Calculated properties

| Formula | Space group | Case | Functional | Remark | Mean radial shift ⟨Δr⟩ of the defect's first neighbours (negative if inward) [angstrom] | Greatest distance moved by any host atom [angstrom] |
|---|---|---|---|---|---|---|
| TaMoCuAl8 | Cm | neutral copper antisite on the aluminum site (Cu_Al) (next to 7 Al, 3 Cu and 2 Mo), calculated in a cell of 33 atoms | r2SCAN | - | -0.040 | 0.225 |
| CdHg2Zn3Se6 | Pmm2 | neutral Zn vacancy (site 2 of 3), 24-atom cell | r2SCAN | - | -0.084 | 0.158 |
| ordered Ga1.25Al0.75NP | Pm | neutral nitrogen vacancy (V_N) (site 2 of 4), calculated in a cell of 32 atoms | r2SCAN | - | -0.080 | 0.621 |
| Sn5Ge8C | Cm | neutral germanium antisite on the tin site (Ge_Sn) (site 1 of 5), calculated in a cell of 42 atoms | r2SCAN | - | -0.162 | 0.169 |
| Li5CuO4 | C2/m | neutral lithium vacancy (V_Li) (site 2 of 3), calculated in a cell of 40 atoms | r2SCAN | - | 0.172 | 0.266 |
| ordered ZnS0.125Se0.125Te0.75 | Pmm2 | neutral tellurium vacancy (V_Te) (site 1 of 3), calculated in a cell of 32 atoms | r2SCAN | - | -0.167 | 1.207 |
| RhAg7 | Fm-3m | neutral silver antisite on the rhodium site (Ag_Rh), calculated in a cell of 32 atoms | r2SCAN | - | 0.029 | 0.029 |
| MgMnBi2S4Cl2 | C2/m | neutral chlorine vacancy (V_Cl), calculated in a cell of 30 atoms | r2SCAN | not the ground state | 0.301 | 0.305 |
| NbNi2 | I4/mmm | neutral nickel antisite on the niobium site (Ni_Nb), calculated in a cell of 27 atoms | r2SCAN | - | -0.001 | 0.311 |
| Mg2Cd5STe6 | Cm | neutral cadmium vacancy (V_Cd) (site 5 of 5), calculated in a cell of 28 atoms | r2SCAN | - | -0.109 | 0.306 |
| TaNb4Ge3 | C2/c | neutral tantalum antisite on the niobium site (Ta_Nb), calculated in a cell of 32 atoms | r2SCAN | - | -0.002 | 0.010 |
| Y2Ni4CuAs3 | P-4m2 | neutral nickel antisite on the arsenic site (Ni_As) (5-fold site), calculated in a cell of 30 atoms | r2SCAN | - | -0.008 | 0.067 |
| HfSnS2Te2 | Imma | neutral sulfur antisite on the tin site (S_Sn), calculated in a cell of 24 atoms | PBEsol | - | -0.099 | 0.398 |
| Sc6N5 | C2/m | neutral nitrogen vacancy (V_N) (site 2 of 3), calculated in a cell of 33 atoms | r2SCAN | - | 0.076 | 0.080 |
| Ca2MgCu2 | P-3m1 | neutral calcium vacancy (V_Ca), calculated in a cell of 30 atoms | r2SCAN | - | -0.023 | 0.141 |
| In4Al3AsSb6 | P1 | neutral Sb vacancy (site 2 of 6), 28-atom cell | r2SCAN | - | -0.234 | 0.731 |
| Ag2AuVS4 | I-42m | neutral gold vacancy (Vac_Au), calculated in a cell of 32 atoms | r2SCAN | - | -0.037 | 0.069 |
| ScGaAlN3 | P63mc | neutral Sc-on-Ga antisite, 36-atom cell | r2SCAN | - | 0.113 | 0.143 |
| YSc2PtGa3Ge2 | Amm2 | neutral germanium vacancy (V_Ge), calculated in a cell of 36 atoms | r2SCAN | - | -0.102 | 0.259 |
| Co3Ni5 | Pmm2 | neutral nickel vacancy (V_Ni) (site 2 of 5), calculated in a cell of 32 atoms | r2SCAN | - | -0.023 | 0.038 |
| La6Ge2AsTe3 | P-1 | neutral Te vacancy (site 2 of 2), 36-atom cell | r2SCAN | - | 0.023 | 0.042 |
| Zr4PtAg | P4/mmm | neutral platinum antisite on the silver site (Pt_Ag), calculated in a cell of 24 atoms | r2SCAN | - | -0.035 | 0.055 |
| NaBa3SbO6 | R-3c | neutral sodium antisite on the antimony site (Na_Sb), calculated in a cell of 44 atoms | r2SCAN | - | 0.226 | 0.276 |
| In9GaSn2 | P4/mmm | neutral Ga-on-In antisite (site 3 of 4), 24-atom cell | PBEsol | - | -0.079 | 0.194 |
| YSc2InN4 | Cmmm | neutral In vacancy, 32-atom cell | r2SCAN | - | 0.096 | 0.131 |
| MoP | P6_3/mmc | neutral molybdenum vacancy (V_Mo), biaxially strained by +1% in the (0001) plane, cell of 36 atoms | PBEsol | - | -0.086 | 0.087 |
| YZrMo4 | F-43m | neutral molybdenum vacancy (V_Mo), calculated in a cell of 24 atoms | r2SCAN | - | 0.003 | 0.097 |
| Y2RuNi3P4 | P-4m2 | neutral phosphorus vacancy (V_P) (site 1 of 3), calculated in a cell of 30 atoms | r2SCAN | - | 0.053 | 0.154 |
| Sr4PtPd5P6 | Immm | neutral palladium vacancy (V_Pd) (site 3 of 3), calculated in a cell of 32 atoms | r2SCAN | - | 0.037 | 0.103 |
| TiSiO4 | P63mc | neutral Ti vacancy, 36-atom cell | r2SCAN | - | 0.012 | 0.085 |
| CaRh3Ga2 | P6/mmm | neutral gallium vacancy (V_Ga), calculated in a cell of 36 atoms | r2SCAN | - | -0.052 | 0.101 |
| In3GaAl4As8 | Pm | neutral In-on-Al antisite (site 2 of 4), 32-atom cell | r2SCAN | - | 0.137 | 0.141 |